Calculated properties

the reactant complex of the gas-phase protolysis TaH3Cp2 + HCOOH → TaH3(HCOO)Cp + CpH, singlet / ωB97M-V//ωB97X-D3(BJ) (remark: not checked against measurements) / ΔH_298 with respect to the isolated reactants: -38.5 kJ mol⁻¹
2H-stacked MoSe<sub>2</sub> (P63/mmc) in which vanadium substitutes for 4.17% of the molybdenum atoms (impurity density 6.7×10²⁰ cm⁻³), bulk layered compound, periodic impurities in the neutral charge state, lattice vectors from r2SCAN+rVV10 before doping, SOC off / HSE06 on r2SCAN+rVV10 geometries (remark: not checked against measurements) / Fermi level position below the VBM in a rigid-band model of the undoped host with the same number of holes: 0.303 eV / g(E<sub>F</sub>) of the undoped host in the rigid-band model at equal hole concentration: 5e+21 per eV per cm³
Fe (space group Im-3m), interstitial Cl, ferromagnetic, another low site, Cl next to 5 Fe, 1.47 Å from the nearest ideal Fe site / RPBE (remark: not checked against measurements; the small cell strains the interstitial, raising its energy) / ΔE above the RPBE lowest-energy site, where Cl has 6 Fe neighbors, excluding ZPE: 0.15 eV
hydroxyl-covered wurtzite-type ZnO(0001) bearing 5.6 bridge-bonded OH groups per square nanometer, Mo atom (bonded to 6 F, and to O of the surface) of intact adsorbed MoF6, coverage 0.92 × 10¹⁴ cm⁻² / r2SCAN on r2SCAN+rVV10 geometries (remark: the slab has an unscreened polarization field; partly dissociated, with a bond stretched by over 18%; a bond of the surface opens; less sure, as electrons probably drifted into a level that the hole pulls down) / final-state partial charge on Mo from Bader analysis, including the charge of the core hole: 2.71 e / adsorbate Bader electron gain in the core-hole state (overstates charge transfer): 0.69
4H-SiC (space group P63mc), Sc on Si's site, 4H polytype, charge 0, spin 1/2, on the quasi-cubic site of Si, about Cs symmetry / hybrid DFT (HSE06) / total net spin on carbon atoms: 0.88 electrons / total net spin on scandium atoms: 0.10 electrons / total net spin on silicon atoms: 0.02 electrons
amorphous In-Ga-Zn oxide (In:Ga:Zn = 2:1:2), O atom (bonded to 1 In and 3 Zn; 3.97 Å from the defect) at interstitial H (charge +1; as a hydroxyl; nearest metals Zn at 2.5 Å, Ga at 2.5 Å, Zn at 2.5 Å, In at 2.7 Å and In at 2.7 Å) / DFT (r2SCAN) (remark: such values missed their lab check; a learned potential made the glass; includes a lasting rearrangement of the glass) / C_Q (e²qQ/h) of ¹⁷O: 3.21 MHz / η<sub>Q</sub>: 0.24
titanium monocarbide (space group Fm-3m), interstitial O (O<sub>i</sub>) diffusion, resting configuration: O substitutes for C and expels it, in 1 bar H<sub>2</sub>O + 1 bar H<sub>2</sub>, ideal dilute solution without compound formation / r2SCAN+rVV10 + harmonic transition-state theory on rescaled r2SCAN geometries and vibrations (remark: not checked against measurements; a lower path may have been missed) / log10 permeability in atoms/(m·s) at 100 °C: -52.7 / log10 permeability in atoms/(m·s) at 400 °C: -20.3 / log10 permeability in atoms/(m·s) at 800 °C: -5.2
amorphous InGaZnO_x (In/Ga/Zn molar ratio 10/1/1), O atom (bonded to 4 In; 3.42 Å from the defect) at interstitial H (charge -1; as a hydroxyl; nearest metals In at 2.6 Å, In at 2.6 Å, In at 2.7 Å, In at 2.8 Å and In at 3.1 Å) / LAK on r2SCAN geometries (remark: such values missed their lab check; a learned potential made the glass; it may ionize in a larger cell; metals trap two of the electrons, and in HSE06 such forms are almost never as stable as charge +1) / C_Q (e²qQ/h) of ¹⁷O: -1.89 MHz
unpassivated (010) face of β-Ga<sub>2</sub>O<sub>3</sub>, ordered monolayer of the sulfonic acid C18H38O3S (R-SO3H → RSO3* + H*, R = octadecyl, H* on a surface anion) / BEEF-vdW on rev-vdW-DF2 geometries (remark: not checked against measurements; the uncoated surface has a lower, rebuilt form; a small difference, which magnifies errors) / grafting energy per additional molecule between grafting densities of 1.46 and 2.91 nm⁻² (negative = favourable): -3.3 eV / grafting energy per additional molecule between grafting densities of 2.91 and 4.37 nm⁻² (negative = favourable): -2.9 eV
quicklime (space group Fm-3m), fully relaxed (111)[11-2] shear deformation / DFT (r2SCAN) (remark: past the first instability in r2SCAN) / length of the most stretched Ca–O bond at 42% shear strain: 2.807 Å / length of the most stretched Ca–O bond at 45.5% shear strain: 2.856 Å / length of the most stretched Ca–O bond at 49% shear strain: 2.906 Å / length of the most stretched Ca–O bond at 52.5% shear strain: 2.958 Å
SiH<sub>3</sub> on Cl-precovered (5.7 nm⁻²) Ni-terminated δ-Ni<sub>2</sub>Si(100), b<a<c, lateral cell area: 1.05 nm² / RPBE//rev-vdW-DF2 (remark: the same calculation in rev-vdW-DF2 missed its lab check on clean surfaces) / formation energy referenced to gas-phase SiH<sub>4</sub> and H<sub>2</sub>: -0.57 eV / change in E<sub>ads</sub> with respect to the pristine surface (positive = less strongly bound): 0.73 eV
Y impurity in the Σ5 (001) twist GB of fcc Cu, 0.64 nm² per solute atom / DFT-PBEsol (remark: the same calculation in r2SCAN missed its lab check) / segregation energy at the preferred site with respect to the substitutional position in bulk Cu (negative = exothermic): -1.30 eV
CH2CCHN* → CH2CCN* + H* step on the (101) face of Al/Cu-terminated θ-CuAl2 / optB88-vdW//rev-vdW-DF2 (remark: not checked against measurements; the surface itself rearranges) / ΔE<sub>rxn</sub> (species adsorbed separately): 0.74 eV
amorphous InGaZnO<sub>4</sub> with a surface OH density of 6.9 nm⁻², band of the Ga-O stretch of OH bonded to Ga (the lower in wavenumber of 2 such; one mode per cell) at the reacting site before the step O-H* + Si(OEt)4 → O-Si(OEt)3* + EtOH, A<sub>cell</sub> = 1.2 nm² / DFT-PBEsol (remark: such values missed their lab check in r2SCAN+rVV10; one small patch, and a learned potential made the glass) / harmonic wavenumber: 607 1/cm
RuAl (space group Pm-3m), dissolved Rh, rich limits set by the pure elements or spontaneous vacancies, ignoring other compounds / PBEsol on r2SCAN geometries (remark: the same calculation in r2SCAN missed its lab check) / activation energy for Ru-vacancy-mediated diffusion at equilibrium under Ru-rich conditions, referenced to the most stable site: 4.08 eV / activation energy for Ru-vacancy-mediated diffusion at equilibrium under Al-rich conditions, referenced to the most stable site: 2.83 eV
interstitial hydrogen close to the interface of a-Al<sub>2</sub>O<sub>3</sub> on 1L MoS<sub>2</sub>, 1.0 Å into the amorphous Al2O3 from interface 1, bonded to 1 O at charge +1, bonded to 1 S at charge -1, Fermi level at the VBM of monolayer MoS2, against H2 molecules / r2SCAN+rVV10 (remark: one site in one model; its depth differs with its charge; not checked against measurements) / E<sub>form</sub>(q = -1): 3.02 eV
a single Ti adatom at a close-packed step of W(110) / transition-state theory on RPBE with r2SCAN+rVV10's prefactor (remark: the same calculation in r2SCAN+rVV10 missed its lab check on barriers) / hopping rate per path for step descent at 25 °C: 2.4e-12 s⁻¹ / hopping rate per path for step descent at 100 °C: 1.8e-07 s⁻¹ / hopping rate per path for step descent at 250 °C: 0.065 s⁻¹ / hopping rate per path for step descent at 400 °C: 78 s⁻¹
(100) silicon with a 2×1 dimer reconstruction and every dimer atom singly Cl-terminated, etch step (*O)2(*SiCl)SiCl + Cl2(g) → (*O)2SiCl2 + *SiCl2 (Cl2 breaking the Si-Si dimer bond; O inserted in two of its back bonds), 1.18 nm² slab model / HSE06-D3(BJ)//r2SCAN+rVV10 with a CCSD(T) cluster correction (remark: r2SCAN+rVV10 missed its lab check on barriers; a lower path may exist) / activation barrier relative to the adsorbed reactants: 1.21 eV / TS energy relative to isolated reactants: 1.05 eV / E<sub>a</sub>,rev: 3.97 eV / overall energy barrier (largest rise from any state to a later one): 1.21 eV
bare Al(111), ordered monolayer of the thiol C12H23F3S (R-SH → RS* + ½ H2, R = 12,12,12-trifluorododecyl), 4.84 molecules per nm², 1 per cell / optB88-vdW on rev-vdW-DF2 geometries (remark: not checked against measurements; noisy by about 0.05 eV) / WF of the uncoated surface: 4.26 eV
the aqueous cleavage of the Si-O bond of Si(OSi(OH)3)2(OH)-OSi(OH)3 (a cluster model of SiO2) by water (helped by H3PO4), 3 further explicit waters, etchant at 1 mol/L, associative path / ωB97M-V/C-PCM//B3LYP-D4 (remark: this method missed its lab check) / G<sub>rel</sub> of the reactant complex (RC) at 25 °C, with the infinitely separated reactants set to zero: 2.7 kJ mol⁻¹ / G(TS1) − G(separated reactants) for Si–O formation at 25 °C: 63.8 kJ mol⁻¹ / free energy of intermediate 1 (adduct) at 25 °C with respect to the separated reactants: 62.9 kJ mol⁻¹ / ΔG of the second intermediate vs. separated reactants (adduct, 25 °C): 69.7 kJ mol⁻¹ / ΔG(separated reactants → Si-O cleavage TS3) at 25 °C: 83.1 kJ mol⁻¹ / relative free energy of the product complex (PC) at 25 °C, with the sum of the isolated reactants set to zero: 27.5 kJ mol⁻¹
pristine Mo(110), surface Mo atom (bonded to 10 Mo, and to N and Mo of the adsorbate; 0.1 Å above the adsorbate-free surface's top heavy atom; one of 2 alike) beside intact adsorbed Mo(NtBu)2(NMe2)2, coverage 0.65 × 10¹⁴ cm⁻² / r2SCAN+rVV10 (remark: at best metastable, as a reacted form is lower) / Mo-Mo bond length (min): 2.71 Å / longest Mo–Mo bond length: 3.26 Å / molybdenum–nitrogen bond distance to the adsorbate: 2.20 Å / length of the Mo–Mo bond to the adsorbate: 2.65 Å
Zr(CH3O)(MeCp)2(CH3) adsorbed on Al-terminated D023-ZrAl3(110) / rev-vdW-DF2 (remark: this method missed its lab check) / energy of adsorption (negative = exothermic): -1.31 eV / ΔE<sub>f</sub> [Zr(s), CH<sub>4</sub>(g), H<sub>2</sub>O(g), H<sub>2</sub>(g) reference]: 9.87 eV
amorphous Ga-Zn-O with Ga:Zn = 1:5, O atom (bonded to 4 Zn; 1.81 Å from the defect) at an O vacancy (charge +2; the missing O was bonded to 4 Zn; nearest metals Zn at 1.6 Å, Zn at 1.9 Å, Zn at 2.2 Å, Zn at 2.5 Å and Zn at 3.1 Å) / DFT (r2SCAN) (remark: not checked against measurements; a learned potential made the glass; includes a lasting rearrangement of the glass; without the cell's charged background, about 0.2 eV higher per unit of positive charge; with the core hole its sign may differ) / O 1s binding energy shift without final-state effects, relative to the O average in the defect-free film: 0.06 eV / O 1s BE shift (initial state only, same atom, defective minus pristine): -0.18 eV
short-circuited TiB<sub>2</sub>/wz-Zn<sub>0.67</sub>Mg<sub>0.33</sub>O/TiB<sub>2</sub> heterostructure (Ti-terminated electrodes, all layers (0001)-oriented), film of 8 cation planes, ordered alloy, rarer cation arranged in zigzag chains, TiB<sub>2</sub> in the AlB<sub>2</sub> structure strained in-plane to the film, one polarization domain / r2SCAN+rVV10 (remark: the same calculation in HSE06 missed its lab check; the electrode is strained by up to 7.3%; an interface reacted; carriers spilled into the film in r2SCAN+rVV10, so barriers and fields reflect a pinned band edge, not the interface) / n-type Schottky barrier with polarisation pointing away from the interface: -1.23 eV / electron Schottky barrier height with polarization pointing toward the interface: 0.51 eV / Φ<sub>p</sub> (P pointing away from the interface): 3.34 eV / Φ<sub>p</sub> (P pointing toward the interface): 1.60 eV